First-principles data

Calculations on the reaction Ti(NH3)CpCl2* → TiCpCl2* + NH3* on N/Ti-terminated TiN(100) with harmonic transition-state theory on r²SCAN+rVV10//rev-vdW-DF2 (remark: the same calculation in rev-vdW-DF2 missed its lab check on barriers) yield a 200 °C forward rate constant, log10(k/s⁻¹) of 12.5, a 300 °C forward rate constant, log10(k/s⁻¹) of 12.6, a 400 °C forward rate constant, log10(k/s⁻¹) of 12.7 and a log10 of the reverse rate constant in s⁻¹ at 300 °C, per site at unit coverages of 3.9.
Calculations on HfCl4 adsorbed on a full inhibitor layer of acetylacetone (enol) (bound by Hacac → C5H7O2* + ½ H2; 2.7 per nm²) on bare Co(0001) surface (1.47 nm² cell) with transition-state theory on r²SCAN+rVV10 (remark: not checked against measurements; with estimated vibrations) yield a log10(k<sub>des</sub>/s⁻¹) for molecular desorption at 150 °C of 12.5.